Calculated properties

* orthorhombic SnPd3Sr in Imma, orthorhombic: r2SCAN meta-GGA density of states at the Fermi level with spin-orbit coupling 0.44 per eV per atom
* monoclinic AmNa2Se3 in C2/m, monoclinic: r²SCAN+rVV10 density of states at the Fermi level with spin-orbit coupling 0.41 per eV per atom